Computed values

At the r2SCAN+rVV10 level, the reaction [CHO2]* + MoCl5 → Cl* + [CHO2]MoCl4* at a full inhibitor layer of HCOOH (bound by HCOOH → CHO2* + ½ H2; 7.4 per nm²) on clean W(110) surface (1.48 nm² cell) shows a Bader charge of the reacting W atom at the transition state of 0.11 e, a Bader charge of the reacting O atom at the transition state of -1.23 e, a Bader charge of the reacting Mo atom at the transition state of 1.99 e and a Bader charge of the reacting Cl atom at the transition state of -0.53 e.